crystal	space group	method	remark	formation energy from the elements [eV per atom]
Ba1 Cu1	P6_3/mmc	r²SCAN	-	-0.04
Ag1 As2 Au1 K4	C2/m	r²SCAN	doubtful: it includes the strain energy of another functional's geometry	-0.57
Nb1 Si4 W1	Cmmm	PBEsol	-	-0.51
Ga2AlAs2Sb	Imm2	PBEsol	doubtful: it includes the strain energy of another functional's geometry	-0.23